Formula  Space group  System  Theory  Remark  Result
ordered Sn0.1Ge0.1Si0.8  Cm, no. 8  -  SCAN  -  calculated bandgap energy 0.55 eV
Al2S2Se  Cc, no. 9  -  r2SCAN+SOC  -  calculated lowest direct bandgap 3.461 eV
CdHgSe2TeZn  Cm, no. 8  -  M06  -  calculated bandgap energy 0.64 eV
CuHfTa  P4/mmm, no. 123  -  DFT-r2SCAN  -  formation energy per atom 0.04 eV/atom
AgO4VZn  I-4, no. 82  -  r2SCAN+rVV10  -  electron effective mass m* 1.48 m_0
In3Lu6N2P  C2/m, no. 12  -  DFT-r2SCAN  -  near-Fermi-level density of states (DOS, window half-width ≈ 0.4 eV) 0.355 states/eV per atom
Al3Co2Ni  C2/m, no. 12  -  r2SCAN+rVV10  -  near-Fermi-level density of states (DOS, window half-width ≈ 0.2 eV) 0.428 states/eV per atom
MoN2Zn  P63/mmc, no. 194  -  DFT-HSE06  -  calculated bandgap energy 0.90 eV
CaMg3Zn  I4mm, no. 107  -  DFT-r2SCAN  -  ρ × λ parallel to the c axis 10.56 10⁻¹⁶ Ω m²
Cs2RbKF4  P2/m  -  DFT-r2SCAN  -  volume per atom 23.7 Å³/atom
Ba2O6TiZr  Amm2, no. 38  -  AM05  doubtful: it includes the strain energy of another functional's geometry  formation energy per atom -3.32 eV/atom
OTi6  P-31m, no. 162  +3.6% uniaxial strain along [0001]  GFN1-xTB (tight binding)  -  strain energy 11.77 meV per atom; uniaxial stress (+ tensile, − compressive) 5.801 GPa
Co3Ir5Nb4  P2/m, no. 10  -  HSE12s  doubtful  volume per atom 15.1 Å³/atom
Al2AsIn3Sb4  R3m, no. 160  on the lattice of In3Ga2AsSb4  DFT-HSE06  -  calculated lowest direct bandgap 0.271 eV
ordered SnSe0.5S0.5  Pm, no. 6  -  AFQMC  -  cohesive energy 3.609 eV/atom
ZrPtSSe3  P3m1  +0.75% biaxial strain in the (0001) plane  r2SCAN+D3(BJ)  -  volume per atom 23.1 Å³/atom
Cr4N  Cmmm  at 7.5 GPa  WC  -  volume per atom 10.0 Å³/atom
CdO4Sn3  Amm2, no. 38  on the lattice of Sn3ZnO4  rVV10  -  near-Fermi-level density of states (DOS, window half-width ≈ 0.2 eV) 0.049 states/eV per atom
MoS4Te4W3  P3m1, no. 156  -1% biaxial strain in the (0001) plane  r2SCAN+D3(BJ)  -  strain along the (0001) plane normal 0.442 %
InGaTe  P3m1  -  DFT-HSE06  -  volume per atom 28.4 Å³/atom
BiGd2O2  I4/mmm, no. 139  -  BLYP+U  -  net magnetic moment μ 2.80 μB per atom
GeInSbSe  P3m1  -  SevenNet-0+D3(BJ) (machine-learned potential)  -  c44 4.84 GPa; polycrystalline Poisson's ratio ν (Hill average) 0.374
V6PtAl  Pm-3  -  HSE12s  -  volume per atom 13.3 Å³/atom
Ba2CoO3  Immm  -  DFT-PBEsol  -  compression modulus 90 GPa
F2Hg  Pnma, no. 62  +3% uniaxial strain along [100], other dimensions held  DFT-PBEsol  -  calculated bandgap energy 0.62 eV
Sb2AlAs3  P-3m1  -  MS1  -  near-Fermi-level density of states (DOS, window half-width ≈ 0.2 eV) 0.373 states/eV per atom
Cd2Hg2S5Zn  Cm, no. 8  -  Stillinger-Weber (force field)  -  compression modulus 66 GPa
GaIn2P2Sb  Cm, no. 8  -  DFT-PBEsol  -  Debye temperature (elastic) 276.1 K
AgGaNi2  P4/mmm, no. 123  -  WC  doubtful  avg. Fermi velocity vF 3.419 10⁵ m/s
CuGaMg2S4  I-42m, no. 121  -  DFT-r2SCAN  -  volume per atom 20.6 Å³/atom
RuTi2Zn  P4/mmm, no. 123  -  DFT-r2SCAN  -  volume per atom 14.8 Å³/atom
CdPSb  I212121, no. 24  on the lattice of CdAsP  DFT-HSE06  -  calculated lowest direct bandgap 1.397 eV